r²SCAN on HSE06 geometries predicts that the Mg–vacancy complex (Mg_Ga–Va_N) in wurtzite GaN [P6_3mc] (q = +1, S = 1/2, approximate Cs symmetry) (remark: this charge is never the stable one) has a net spin on all the Ga atoms of 0.53 electrons, a net spin on all the Mg atoms of 0.11 electrons and a net spin on all the N atoms of 0.36 electrons.
PBEsol on HSE06 geometries gives a Zn-on-In antisite (Zn_In) in InGaZnO4 [P2/m] (Ga and Zn ordered in rows, charge 0, spin 1/2, on the In site with 6 O at a mean 2.19 Å, about C2h symmetry) a net spin on all the Ga atoms of 0.00 electrons, a net spin on all the In atoms of -0.01 electrons, a net spin on all the O atoms of 0.83 electrons and a net spin on all the Zn atoms of 0.18 electrons.
DD-PBE0 on HSE06 geometries gives the O self-interstitial (O_i) in beta-Ga2O3 [C2/m] (spin-1/2 center with charge -1 and approximate inversion symmetry (C_i)) (remark: this charge is never the stable one) a net spin on all the Ga atoms of -0.03 electrons and a net spin on all the O atoms of 1.03 electrons.